I in place of one Al atom in the top plane of the Al/Ru-terminated RuAl(110) surface (I relaxes off the site) was studied in RPBE on rescaled rev-vdW-DF2 geometries (remark: the same calculation in rev-vdW-DF2 missed its lab check on pure metals), where its incorporation energy of I in place of Al (I supplied by gaseous HI minus ½ H2, displaced atom going to crystalline Al) equals 0.81 eV and its solute segregation energy (zero at the corresponding site 4.2 Å deep, negative where this site is more stable) equals -2.93 eV.
In-doped α-Ga2O3 (R-3c) with 6.25% of the Ga sites substituted (2.6×10²¹ cm⁻³) (neutral dopants in a periodic supercell, undoped r2SCAN lattice parameters, without SOC) was studied in TASK on r2SCAN geometries (remark: not checked against measurements), where its shift of the lowest VBM sublevel (doped − undoped) equals -0.197 eV, its lowest-sublevel spectral weight of the split valence band edge Ev equals 7 %, its Ev(doped) − Ev(undoped) for the second-lowest sublevel of the split edge equals 0.021 eV and its spectral weight w of the second-lowest-lying state split from the VB edge equals 83 %.
The reaction Y-O-H* + GaMe3 → Y-O-GaMe2* + CH4 (next cycle's ligand exchange; following O-H* + YCp3 → O-Y(C5H5)2* + CpH and then O-Y(C5H5)2* + H2O → O-Y(C5H5)(OH)* + CpH and then O-Y(C5H5)(OH)* + H2O → O-Y(OH)2* + CpH; the grafted Y is bonded to three O and one OH of the surface) on α-cristobalite SiO2(101) slab with 4.9 single Si–OH groups per square nanometer of surface (1.63 nm² supercell) was studied in HSE06-D3(BJ)//r2SCAN+rVV10 (remark: a surface group had already gained or lost an atom, unlike in the equation; the starting fragment isn't quite the equation's), where its calculated energy gap of the unreacted thin slab including surface states equals 6.60 eV, its vacuum-aligned highest occupied eigenvalue of the initial slab equals -7.75 eV, its lowest unoccupied energy level of the starting slab with respect to vacuum equals -1.15 eV, its calculated thin-slab Eg at the TS including surface states equals 5.24 eV, its calculated E_gap (thin slab, incl. surface states, after reaction, any gas product removed) equals 4.97 eV and its ε_HOMO of the product slab relative to the vacuum level after removal of any volatile product equals -6.40 eV.
Within HSE06 (partly with r2SCAN force constants) + T-matrix and Boltzmann transport, an Ag dopant on a Ga site (Ag_Ga) in IGZO [R3m] (1 × 10²⁰ neutral defects per cm³, ordered configuration, averaged over crystal directions) (remark: the same calculation in r2SCAN missed its lab check; the real, disordered material conducts heat much less well; probably a little high, from the phonon mesh) is found to have a relative lowering of the 300 K lattice thermal conductivity of 20 % and a 300 K thermal resistivity rise due to defects of 10 m K/kW.